DFT results

formula & space group & functional & remark & highest phonon wavenumber at q = 0 (without LO–TO splitting) [cm⁻¹] \\
\hline
ZnMg₃CsPAs₂ & Pmm2 & DFT-r2SCAN & without LO-TO splitting & 330 \\